Within rSCAN, ZrGa<sub>2</sub> in Fddd is found to have a calculated band gap E<sub>g</sub> of 0.0 eV.

Within PBE, MgSbF<sub>5</sub> in P2<sub>1</sub>/c (+0.8% biaxial strain in the (010) plane) is found to have an a-axis length of 5.688 angstrom, a unit cell dimension b of 10.11 angstrom, a cell length c of 8.188 angstrom, a density of 3.923 g/cm3, an average nearest-neighbor distance of 2.008 angstrom and a shortest Sb–X distance (X in the first shell) of 2.027 angstrom.